First-principles data

Ti5Ru4Zn (P4/mmm, tetragonal), neutral Zn_Ti defect (site 3 of 3), 40-atom cell, from the pure elements
functional: SevenNet-0 (machine-learned potential)
E_f: 0.4 eV

Pb2MgF6 (Fmmm, orthorhombic)
functional: r²SCAN
volume: 13 A^3/atom